At the r2SCAN level, zinc aluminum telluride (Cmc21) shows an average volume per atom of 31.1 A^3/atom.